crystal, case, functional, restoring force F acting on the recoiling W atom at 15.73 fs [eV/Å], restoring force F acting on the recoiling W atom at 33.07 fs [eV/Å], restoring force F acting on the recoiling W atom at 49.13 fs [eV/Å], restoring force F acting on the recoiling W atom at 72.01 fs [eV/Å], restoring force F acting on the recoiling W atom at 94.9 fs [eV/Å], restoring force F acting on the recoiling W atom at 124.32 fs [eV/Å]
pristine W(110) after an uptake of 4.7 F atoms nm⁻², "recoil ejection of W from the surface, kick along the outward normal to W, 10 W-W and 1 W-F bonds to the surface, 1.59 Å below the highest atom, 0.85 nm² cell at 0 K, one trajectory at 11.67 eV recoil", r²SCAN molecular dynamics, 4.47, 3.74, 2.99, 3.27, 2.31, 2.11